First-principles data

HISS run on O at the N site near the Al0.25Ga0.75N(0001) interface with Al2O3 on top, in the Al0.25Ga0.75N, 3.6 Å away from interface 1 with Al2O3, gallium face (0001) (remark: one site in one model; the same calculation in HSE06 missed its lab check) finished: (+1/-1) charge transition level above the VBM of Al0.25Ga0.75N = 4.30 eV